Calculated properties

crystal & space group & method & lowest optical phonon at the zone centre (negative if imaginary) [cm⁻¹] & mean lattice thermal conductivity at 300 K [W/(m K)] & lattice thermal conductivity across the c axis at 300 K [W/(m K)] & mean lattice thermal conductivity at 300 K with a single isotope of each element [W/(m K)] \\
\hline
rhombohedral ordered Cd$_{0.75}$Zn$_{0.25}$Te & R3m & DFT (r2SCAN) & 24.77 & 3.984 & 4.081 & 4.046 \\